DFT results

According to rSCAN, SeS (C2) has a computed band gap of 1.26 eV.
According to DFT (LDA), a (10-10) film of ZrN (about 11 Å thick, with P for the outermost N) has a work function of 4.97 eV.